At the r2SCAN+rVV10 level, tetragonal Ta2BaO2Cl8 in P4nc (no spin) shows a volume of 26.4 Å³ per atom. At the PET-OMat, anharmonic (SCPH), static frequency at 300 K (on a structure that the potential relaxed and DFT didn't) level, orthorhombic BaLiI3 in Cmcm (temperature: 300) shows a static frequency of the lowest optical mode at Γ at 300 K by SCPH in a learned potential of -33 cm⁻¹. At the a learned potential, harmonic, on a structure that the potential relaxed and DFT didn't level, NaSb5S8 in P-1 shows a lowest optical phonon at Γ (negative if imaginary) by a learned potential of 35 cm⁻¹, a highest phonon at Γ without the LO shift by a learned potential of 342 cm⁻¹, a lowest phonon among the waves that double the cell (negative if imaginary) by a learned potential of -3 cm⁻¹ and a top of the phonon spectrum by a learned potential of 367 cm⁻¹. According to r2SCAN, LuSF in Pnma has a highest zone-centre line's slope with pressure of -0.85 cm⁻¹ per GPa, a highest zone-centre line's Grüneisen parameter of -0.19, a highest Raman-active line's slope with pressure of -0.85 cm⁻¹ per GPa, a least Grüneisen parameter of a zone-centre line above 50 cm⁻¹ of -0.19, a bulk modulus under hydrostatic pressure of 90 GPa and a highest vibration at Γ, without the longitudinal shift of 395 cm⁻¹.